At the r2SCAN+rVV10 level, a shorted capacitor of polar (Pca21) Hf0.5Zr0.5O2 (001) between Nb-ended NbN(111) electrodes (8 cation planes thick, ordered alloy, rock-salt NbN strained to fit the film, abrupt single-domain model, polarization counted from cubic fluorite, polarized from bottom to top, with one O moved from the film's outermost layer into the electrode at the top interface, one per 79 Å², neutral cell) (remark: not checked against measurements; an electrode reconstructed) shows a relaxed vacancy–Zr nearest-neighbor distance of 1.81 Å, a relaxed vacancy–O nearest-neighbor distance of 2.54 Å, a relaxed vacancy–Nb nearest-neighbor distance of 1.95 Å, a relaxed vacancy–N nearest-neighbor distance of 2.91 Å, a relaxed vacancy–Hf nearest-neighbor distance of 2.08 Å and an optimized distance between the moved O and the nearest Nb atom of 2.19 Å.
According to r2SCAN+rVV10, a shorted capacitor of polar (Pca21) Hf0.5Zr0.5O2 (111) between Ir(111) electrodes (6 cation planes thick, ordered alloy, fcc Ir strained to fit the film, abrupt single-domain model, polarization counted from cubic fluorite, polarized from bottom to top, with one O vacancy just under cation plane 6 from the bottom (by its place in the cubic fluorite), on a site that is threefold in the bulk, one per 45 Å², neutral cell) (remark: not checked against measurements; the vacancy moved to another sort of site, and these values are for that one) has a relaxed vacancy–Zr nearest-neighbor distance of 2.10 Å, a relaxed vacancy–O nearest-neighbor distance of 2.18 Å, a relaxed vacancy–Ir nearest-neighbor distance of 1.85 Å and a relaxed vacancy–Hf nearest-neighbor distance of 1.98 Å.
According to r2SCAN+rVV10, a ferroelectric Pca2_1 ZrO2(001) film sandwiched between W(110) electrodes under short-circuit conditions (8 cation planes thick, bcc W strained to fit the film, abrupt single-domain model, polarization counted from cubic fluorite, polarized from bottom to top, with one O moved from the film's outermost layer into the electrode at the top interface, one per 80 Å², neutral cell) (remark: not checked against measurements) has a relaxed vacancy–Zr nearest-neighbor distance of 2.02 Å, a relaxed vacancy–W nearest-neighbor distance of 2.07 Å, a relaxed vacancy–O nearest-neighbor distance of 2.00 Å and an optimized distance between the moved O and the nearest W atom of 1.96 Å.